Simulation summary

harmonic transition-state theory on rev-vdW-DF2 predicts that the reaction RuCp2* → Ru(Cp)* + (Cp)* on Ru(0001) precovered with 7.5 CO per nm² (1.59 nm² cell) (remark: this method missed its lab check on clean surfaces' barriers; any barrier to entering the layer is left out; DFT didn't follow the whole path; may be too fast, as any rise to the separated fragments isn't counted) has a log10 of the reactive sticking probability at 300 °C, assuming no blocking by the layer of -0.8. harmonic transition-state theory on r2SCAN+rVV10//rev-vdW-DF2 predicts that chd* → cyclo[CH2CHCHCHCHCH]* + H* on Rh(111) with 3.0 CH2CHCH2 nm⁻² preadsorbed (1.01 nm² cell, chd: 1,3-cyclohexadiene) (remark: the same calculation in rev-vdW-DF2 missed its lab check on clean surfaces' barriers; the barrier may be too high, as the path starts above the reactants' lowest state; the layer rearranges into a higher form than its reference, and a lower one may exist; any barrier to entering the layer is left out; the slab's lower magnetic state isn't used; may be too fast, as any rise to the separated fragments isn't counted) has a log10 of the reactive sticking probability at 300 °C, assuming no blocking by the layer of 0.0. harmonic transition-state theory on optB88-vdW//rev-vdW-DF2 predicts that the surface reaction HCOOH(ads) → COOH(ads) + H(ads) on Cp-covered Mo(321) (2.4 Cp nm⁻²) (cell cross-section 1.67 nm^2) (remark: the same calculation in rev-vdW-DF2 missed its lab check on clean surfaces' barriers; the layer has a lower arrangement that the search missed; the barrier may be far too high, as the path may not begin at the reactant's lowest pose; any barrier to entering the layer is left out) has a log10 of the reactive sticking probability at 300 °C, assuming no blocking by the layer of 0.0. harmonic transition-state theory on optB88-vdW//rev-vdW-DF2 gives the reaction Ir(CH2CHCH2)(CO)3* → Ir(CH2CCH2)(CO)3* + H* on Ir(111) precovered with 3.1 CH2CHCH2 per nm² (1.61 nm² cell) (remark: the same calculation in rev-vdW-DF2 missed its lab check on clean surfaces' barriers; the barrier may be far too high, as the path may not begin at the reactant's lowest pose; may be too fast, as any rise to the separated fragments isn't counted) a log10 of the reactive sticking probability at 300 °C, assuming no blocking by the layer of 0.0.